Computed values

At the r²SCAN+D3(BJ) level, SnClF3 (space group No. 63) (external pressure of 3 GPa) (remark: doubtful) shows a hole mass (harmonic mean over directions) of 3.181 m_e.

According to rev-vdW-DF2, MoH3F3 (space group No. 160) (external pressure of 4 GPa) has a hole mass (harmonic mean over directions) of 1.494 m_e.